Simulation summary

According to DFT-PBEsol, orthorhombic ordered Mg₀.₂₅Cd₀.₂₅Zn₀.₅O (Amm2, orthorhombic) (+0.8% strain applied along the [010] axis) has a hole effective mass m_h* harmonically averaged over directions of 0.476 m₀, a strain energy of 0.158 meV atom⁻¹ and a uniaxial stress (+ tensile, − compressive) of 0.754 GPa.

At the PBE+D3(BJ) level, monoclinic Se₅Te (C2, monoclinic) ((010) in-plane biaxial strain of +1.5%) (remark: doubtful: the gap is so narrow that the bands may be inverted) shows a hole effective mass m_h* harmonically averaged over directions of 0.233 m₀.

At the DFT-PBEsol level, trigonal ordered Mg₀.₅Zn₀.₅O (P3m1, trigonal) ((101̄0) in-plane biaxial strain of -1%) shows a hole effective mass m_h* harmonically averaged over directions of 1.237 m₀, a strain energy of 2.026 meV atom⁻¹ and a mean biaxial stress (tension positive) of -3.488 GPa.

At the DFT-PBE level, Pb8S2Se5Te (Pm) (remark: doubtful) shows a hole effective mass m_h* harmonically averaged over directions of 0.123 m₀.

At the DFT-PBEsol level, hexagonal Ba₃GaPO₇ (P6₃mc, hexagonal) shows a hole effective mass m_h* harmonically averaged over directions of 1.584 m₀.

At the DFT (LDA) level, monoclinic CuP₂ (P2₁/c, monoclinic) (remark: doubtful) shows a hole effective mass m_h* harmonically averaged over directions of 0.448 m₀.

According to PBE+D3(BJ), orthorhombic HfF₂I₂ (Cmmm, orthorhombic) (under 1.5 GPa) has a hole effective mass m_h* harmonically averaged over directions of 0.637 m₀.

At the WC level, trigonal ordered Mg₀.₂₅Cd₀.₂₅Zn₀.₅Te (P3m1, trigonal) shows a hole effective mass m_h* harmonically averaged over directions of 0.255 m₀.

According to DFT-PBEsol, Ga6AlP3As4 (R3m) (-1% biaxial strain in the (0001) plane) has a hole effective mass m_h* harmonically averaged over directions of 0.175 m₀, a strain energy of 2.561 meV atom⁻¹ and a mean biaxial stress (tension positive) of -1.806 GPa.

According to BLYP+D3, InAlO3 (R3c) (remark: doubtful) has a hole effective mass m_h* harmonically averaged over directions of 2.844 m₀.

According to PBEsol+D3, monoclinic ordered ZnIn₀.₅Ga₀.₅AlO₄ (Pm, monoclinic) (remark: doubtful) has a hole effective mass m_h* harmonically averaged over directions of 1.696 m₀.

According to DFT-r2SCAN, WTeMo2O12 (P4) (-1.5% biaxial strain in the (100) plane) (remark: doubtful) has a hole effective mass m_h* harmonically averaged over directions of 1.781 m₀.